Calculations on monoclinic Ba1 F7 Mg1 W1 in #14 with r2SCAN+U yield a Vzz at the Ba nucleus of 5.10 ×10²¹ V/m², a ηQ(Ba) of 0.82, a modulus of the barium nuclear quadrupole coupling e²Qq/h of 29.1 MHz, a Ba NQR frequency ν_NQR (highest line) of 16.1 MHz, a Vzz at the Mg nucleus of -1.05 ×10²¹ V/m² and a ηQ(Mg) of 0.38.